Computed values

Ruddlesden-Popper K3Cu2F7, (101) slab, outermost layer a half-occupied layer of F, subsurface CuF, F and K / DFT-r2SCAN / change in distance of the outermost F atoms from the slab midplane on relaxation -0.10 Å
SrCu2(SeO3)2Cl2 in P2_1, (001) slab, outermost layer Cu, subsurface SeO2Cl / DFT-r2SCAN / change in distance of the outermost Cu atoms from the slab midplane on relaxation -0.57 Å
Heusler ScPd2Al in Fm-3m, (110) slab, outermost layer ScPd2Al, subsurface ScPd2Al / DFT-r2SCAN / change in distance of the outermost Sc atoms from the slab midplane on relaxation 0.09 Å / change in distance of the outermost Pd atoms from the slab midplane on relaxation -0.15 Å / change in distance of the outermost Al atoms from the slab midplane on relaxation -0.08 Å
YCuO3 in Pnma, (110) surface, ending in half a plane of O over half a plane of O and Y / DFT-r2SCAN / change in distance of the outermost O atoms from the slab midplane on relaxation -0.21 Å
Zr4GaC3 in P63/mmc, (10-10) surface, ending in Ga (out of Zr2GaC2) over 2 Zr (out of Zr4C2), 2 C (out of Zr2GaC2), Zr2Ga (out of Zr2GaC2), Zr2C2 (out of Zr4C2), Zr2C2 (out of Zr2GaC2) and Zr2GaC2 / DFT-r2SCAN / change in distance of the outermost Ga atoms from the slab midplane on relaxation -0.61 Å
LaAgOS in P4/nmm, (101) surface, ending in S over AgO / DFT-r2SCAN / change in distance of the outermost S atoms from the slab midplane on relaxation -0.07 Å
KAs4O6(N3) in P6/mmm, (0001) slab, outermost layer a half-occupied layer of K, subsurface 3 O / DFT-r2SCAN / change in distance of the outermost K atoms from the slab midplane on relaxation -0.60 Å
ZnSnF6 (zinc hexafluorostannate) in R-3, (10-14) slab, outermost layer a half-occupied layer of F, subsurface a half-occupied layer of F and ZnSnF2 / DFT-r2SCAN / change in distance of the outermost F atoms from the slab midplane on relaxation 0.05 Å